sodium lutetium telluride NaLuTe₂ (No. 164) by r2SCAN+rVV10 -> net magnetization 0.00 μB per atom
K5NiSi2O8 (Cc) by r2SCAN+U -> net magnetization 0.00 μB per atom
Na2Sb2(C2O4)F6 (C2/c) by r2SCAN+rVV10 -> net magnetization 0.00 μB per atom
Eu₂HfO₄Cl₂ (No. 139) by r2SCAN (remark: the magnetic order is undecided) -> net magnetization 0.00 μB per atom
CoBC₄N₄ (No. 15) by r2SCAN -> net magnetization 0.00 μB per atom
SmFeO3 (R3c) by HSE06 (remark: 4f moments left out) -> net magnetization 0.00 μB per atom [measured: SmFeO3 (orthoferrite, Pnma): saturation moment per atom 0.0082 μB (in a saturating field, weak ferromagnetic moment of canted antiferromagnet)]
HfNbOs2 (Fm-3m) by r2SCAN -> net magnetization 0.00 μB per atom
Cr₂GeAs (No. 4) by PBE -> net magnetization 0.66 μB per atom
Au₃SBr (No. 160) by HSE06+D3 -> net magnetization 0.00 μB per atom
zirconium tin antimonide Zr₅Sn₃Sb (No. 63) by r2SCAN -> net magnetization 0.00 μB per atom
PbF2 (Fm-3m) by HSE06 -> net magnetization 0.00 μB per atom
V4C3 (R-3m) by PBE -> net magnetization 0.00 μB per atom